Compound, Space group, Case, Method, Remark, Result
initially unpassivated 4H-SiC(112̄0) with 11.2 nm⁻² adsorbed Cl, -, "reaction Cl(g) → Cl(surface), 1.07 nm² supercell", RPBE//r²SCAN+rVV10, "r2SCAN+rVV10 missed its lab check on metals; a rebuilt layer, which a real surface needn't reach", mean reaction energy (from zero up to this coverage) -2.87 eV
W(CH₃)₆* dissociation to W(CH₂)(CH₃)₅* + H* on the (112) face of Si-terminated tetragonal WSi₂ carrying 3.2 N(CH₃)₂ per nm², -, supercell area of 1.24 nm², RPBE//rev-vdW-DF2, -, energy of the transition state relative to the gas-phase reactant 2.09 eV
a Ge dangling bond (backed by two Ge and one Si) near the interface of SiO2 on relaxed Si0.25Ge0.75(001), -, "0.5 Å into the Si0.25Ge0.75 from interface 2, total charge 0, reaction: Ge-H → H in one of that atom's back bonds", HSE06, one path at one site in one model; the products have a lower arrangement; this method missed its lab check, reverse barrier 0.11 eV; reaction energy (final less initial state) 1.35 eV
H₃PO₄-induced Ga–O bond scission in Ga(OH)₂(H₂O)-OSi(OH)₃ (a cluster representing gallium silicate) in water, -, "3 additional explicit waters, etchant concentration 1 mol/L, via initial coordination of the entering group to the metal", ωB97M-V/SMD//B3LYP-D4, "this method missed its lab check; the metal has fewer neighbors than in many solids, so may react far more easily than its film; the metal may hold too few waters; ωB97M-V's barriers on metals are below measured ones; forms with a further bridge, which can be much lower, were left out", "Gibbs energy barrier at 25 °C (largest rise from the reactants or any minimum reached first) 30.6 kJ/mol; log10 of the Eyring rate per bond in s⁻¹ (25 °C, 1 mol/L of etchant) 7.4"
HfO2, Pca21, "C on O's site next to Sc on Hf's site, charge +3, at a 3-fold site of O, C1 symmetry, local vibrational mode: the 3rd highest of 3", RPBE at r²SCAN's lattice, "its lab check passed, but had no case like this; may lie within the host's longitudinal optical band", harmonic wavenumber 799 cm-1
clean α-Al₂O₃(0001) slab, -, "O atom (bonded to C, and to Al of the surface) of intact adsorbed HCHO, surface concentration Γ = 0.73 nm⁻²", r²SCAN ΔSCF on r²SCAN+rVV10 geometries, not checked against measurements, core-level O 1s binding-energy shift (relative to O bonded to C in gaseous HCHO) -3.28 eV; initial-state part of the O 1s shift (relative to O bonded to C in gaseous HCHO) -1.70 eV; final-state (screening) part of the O 1s shift (relative to O bonded to C in gaseous HCHO) -1.58 eV
"bare cubic TaN(100), distorted", -, "C atom (bonded to 2 H, C and Al, and to Ta of the surface; one of 2 alike) of intact adsorbed AlEt3, coverage 0.65 per nm²", r²SCAN ΔSCF on r²SCAN+rVV10 geometries, "its lab check passed, but had no case like this; the thin slab distorts; the surface is metastable, as it has a lower form; the slab is probably too thin, so it may be 0.4 eV off", "core-level C 1s binding energy (from the Fermi level, calibrated to one measured line) 284.73 eV"
HfSiO₄, I4₁/amd, "cobalt on the hafnium site, charge -2, spin 3/2, about Cs symmetry, nucleus: O with 1 Si at 1.60 Å, 1 Co at 2.05 Å and 1 Hf at 2.16 Å, 2.05 Å from the atom with the most spin", DD-PBE0 on HSE06 geometries, -, isotropic ¹⁷O hyperfine coupling a -16.2 MHz; axial ¹⁷O hyperfine coupling b (A∥ = a + 2b) -2.16 MHz; net spin on the atom (in its Voronoi cell) 0.029 electrons
CH₃C adlayer on the Al/Cu-terminated (101) surface of θ-CuAl₂, -, supercell area of 1.41 nm², rev-vdW-DF2, not checked against measurements; the surface itself rearranges; at best metastable in rev-vdW-DF2, "mean formation energy per adsorbate (7.1 per nm², against CH4(g) and H2(g)) 2.36 eV"
2H-WSe2 (P63/mmc) with P on 2.08% of the Se sites (6.7×10²⁰ cm⁻³), -, "bulk layered crystal, periodic array of neutral dopants, at the undoped r2SCAN+rVV10 lattice", r²SCAN on r²SCAN+rVV10 geometries, not checked against measurements, change from spin-orbit coupling in the Fermi level's depth in the band (undoped host with as many holes in rigid bands) -0.056 eV
bilayer of α-In2Se3-type Al2Te3 (fourfold side up) on α-In2Se3-type Al2Te3 (fourfold side down) sliding from AbBcA BcAaB to AbBcA CaBbC stacking, -, "bottom-up stacking notation, uppercase anions", rev-vdW-DF2, not checked against measurements; sensitive to the choice of valence shells; a change to the β form may be easier than sliding, sliding barrier (out of AbBcA BcAaB stacking) 31.46 meV per unit cell; sliding barrier per area (out of AbBcA BcAaB stacking) 2.167 meV/Å²; sliding barrier (out of AbBcA CaBbC stacking) 13.69 meV per unit cell
Mo(110) with no preadsorbed species, -, "band of the C-H stretch of CH bonded to two C and Mo (one mode per cell) at the reacting site before the step C5H5* + H* → CpH (earlier: CpH dissociates at a bond to H), 1.1 nm² surface cell", rev-vdW-DF2, not checked against measurements, "infrared intensity (per cell, field normal to the surface) 0.0 km/mol"
(001) facet of SnF₄, -, "reaction Sn* + 4 F* + 4 CH3SH(g) → Sn vacancy + Sn(SCH3)4(g) + 4 HF(g) at a top Sn atom (originally bonded to 6 F), 1.65 nm² supercell", HSE06-D3(BJ)//r²SCAN+rVV10, r2SCAN+rVV10 missed its lab check on which materials etch, overall reaction energy per atom removed 2.95 eV
amorphous indium-zinc oxide (2:1 In:Zn), -, "O atom (neighbours In at 2.02 Å (which has 5 O), In at 2.11 Å (6 O), In at 2.12 Å (6 O); 2.58 Å from the defect) at interstitial H (charge -1; as H on metal; nearest metals In at 1.8 Å, In at 2.1 Å, In at 2.4 Å, Zn at 3.0 Å and Zn at 3.1 Å)", HSE06 on r²SCAN geometries, such values missed their lab check; a learned potential made the glass; usually not the lowest form at this charge, quadrupole coupling C_Q of ¹⁷O 4.72 MHz; field-gradient asymmetry η 0.48
hexagonal La₂O₃, P3̄m1, "vanadium on the lanthanum site, M_tot = 0 μ_B at q = +2, M_tot = 1 μ_B at q = +1", HISS + one-dimensional multiphonon theory with HSE06 coupling, "from an extrapolated curve; other routes probably dominate; depends on where the coupling is taken; such values missed their lab check badly, and real capture can be far faster", direct multiphonon capture cross-section at 300 K (electron capture at charge +2) 4.3e-20 cm²
cristobalite-like GeSe2, I-42d, interstitial Li, r²SCAN+rVV10, -, Bader charge of the Li atom (defect charge +1) 0.88 e
interstitial O defect in the near-interface region of an amorphous Al₂O₃/bixbyite In₂O₃(001) stack, -, "layer: amorphous Al₂O₃, distance from interface 1: 5.0 Å, bonded atoms: 2 Al + 1 O (charge 0), 3 Al (charge -2)", TASK, one site in one model; its depth differs with its charge; the same calculation in HSE06 missed its lab check, transition level above valence band of bixbyite In2O3 (0/-2) 1.29 eV
a C dangling bond (backed by three Si) near the interface of SiO2 on the polar faces of 4H-SiC (model 3), -, "0.8 Å into the 4H-SiC from interface 2, the C face, (000-1), of 4H-SiC against SiO2, total charge +1, reaction: C-H + H in a bond of the channel → bare C + H2", HSE06, one path at one site in one model; the bonds that change differ from those named; this method missed its lab check, "energy of the initial state relative to the neutral dangling bond alone, H2 in the gas and a hole at the valence edge of 4H-SiC -1.91 eV; energy of the transition state relative to the neutral dangling bond alone, H2 in the gas and a hole at the valence edge of 4H-SiC 0.54 eV; energy of the final state relative to the neutral dangling bond alone, H2 in the gas and a hole at the valence edge of 4H-SiC 0.31 eV"
bare Ni(111), -, "reaction SiH2Cl2 → SiH2Cl* + Cl* (dissociative adsorption), 0.83 nm² cell", r²SCAN+rVV10, not checked against measurements, reaction energy (from the separated reactants to the product) -2.59 eV
SiGe (F-43m) with 6.25% of the Ge atoms replaced by Se (1.5×10²¹ cm⁻³), -, "ordered alloy phase, periodic dopants in the neutral charge state, lattice vectors of the r2SCAN-relaxed undoped host", r2SCAN, not checked against measurements, mean linear lattice strain if the cell were freed 0.237 %; linear lattice strain per dopant density 1.62 Å³; theoretical change in the band gap from the dopants' lattice strain alone 0.011 eV
Ru(0001) with no preadsorbed species, -, "band of the W-C stretch of C bonded to O and W (2 modes per cell) at the reacting site after the step W(CO)6 → W(CO)5* + CO*, 1.0 nm² surface cell", rev-vdW-DF2, the product may have lower forms, mean length of the stretching bonds 2.059 Å
Mo substituting for Si at the coincidence interface of tetragonal WSi₂(110) with Ti-terminated TiN(111), -, "one solute per 0.71 nm² of interface, lattice-matched at 4:9 surface cells with a 0.2° twist, mismatch strain of 1.2% and 0.4% taken up by TiN", r2SCAN, "not checked against measurements; an idealized interface, with no sites tried inside the TiN; the conductor would break within itself first", free-surface segregation energy from a substitutional site in bulk WSi2 (negative if bound) (solute on the WSi2 fracture surface) -3.49 eV
β-Si3N4(10-10) with 4.5 NH2 and 4.5 NH per nm², -, "etch step (*N)3Si(NH2) + HCl(g) → (*N)2SiCl(NH2) + *NH (HCl breaking the Si-N back bond), 1.32 nm² cell", r²SCAN+rVV10, -, length of the new Si-Cl bond in the product 2.15 Å; length of the new N-H bond in the product 1.02 Å
2-atom gold nucleus on the clean InP(110) surface, -, before reaction with the surface, r²SCAN+rVV10, this method missed its lab check, energy of the heaped or upright form less the flat-lying form 1.69 eV